| Crystal | Symmetry | Method | Result | lab value |
|---|---|---|---|---|
| KInZrS4 | P21/m | DFT (PBE) | V/N 27.5 Å³ per atom | - |
| MgPtTeO6 | P312 | r2SCAN+rVV10 | shear modulus G 40 GPa; Young's modulus of elasticity 102 GPa | - |
| ReFe4Co | P3 | DFT (r2SCAN) | mass per unit volume 10.68 g/cc; signed distance to the hull of all other phases (positive above) 309 meV/atom; cohesive energy per atom 4.94 eV/atom; Fermi-level density of states 0.81 per eV per atom | - |
| cubic perovskite BaPuO3 | - | hybrid DFT (HSE06) | calculated energy band gap 3.48 eV | - |
| Dion–Jacobson CsBa2Ta3O10 | - | DFT (PBE) | mass per unit volume 7.18 g/cc; signed distance to the hull of all other phases (positive above) -8 meV/atom; cohesive energy per atom 6.66 eV/atom | - |
| TlSrF5 | P4/mmm | DFT (r2SCAN) | mass per unit volume 7.12 g/cc; cohesive energy per atom 4.14 eV/atom | - |
| Li2BeSiO4 | I-4 | DFT (r2SCAN) | mass per unit volume 2.72 g/cc; signed distance to the hull of all other phases (positive above) 18 meV/atom; cohesive energy per atom 5.69 eV/atom | Li2BeSiO4 (liberite, Pc): density = 2.688 g/cm³ |
| RbNb3O2N4 | C2/c | r2SCAN+rVV10 | calculated energy band gap 1.75 eV | - |
| YPt2Sn2 | P21/m | DFT (r2SCAN) | net magnetic moment μ 0.00 μ_B/atom | - |
| Nb2Rh6B | R-3m | DFT (r2SCAN) | enthalpy of formation -0.53 eV/atom | - |
| ScAgGe | F-43m | r2SCAN+rVV10 | mass per unit volume 6.27 g/cc; signed distance to the hull of all other phases (positive above) 205 meV/atom; cohesive energy per atom 4.23 eV/atom; Fermi-level density of states 0.07 per eV per atom | - |
| Ba2GaNbO6 | Fm-3m | DFT (r2SCAN) | enthalpy of formation -2.94 eV/atom | - |